(100)-oriented tetragonal strontium iron rhenium oxide surface, 11.0 Å thick film
functional: BLYP
remark: doubtful
net magnetic moment μ: 0.30 μB per atom

Co<sub>3</sub>Cr, (0001) thin film, roughly 8 Å in thickness, outermost Co sites occupied by Fe
functional: r2SCAN meta-GGA
remark: doubtful: the cells may be in different spin or electronic states, so their differences needn't come from the stated change
net magnetic moment μ: 0.68 μB per atom

GaCo<sub>4</sub>Sc<sub>5</sub> (space group P4/mmm)
functional: r2SCAN meta-GGA
remark: doubtful
net magnetic moment μ: 0.15 μB per atom

Rb<sub>2</sub>CrCl<sub>4</sub> (dirubidium chromium tetrachloride) (space group I4/mmm), (100) face, 12.4 Å thick film
functional: HSE06 hybrid DFT
net magnetic moment μ: 0.57 μB per atom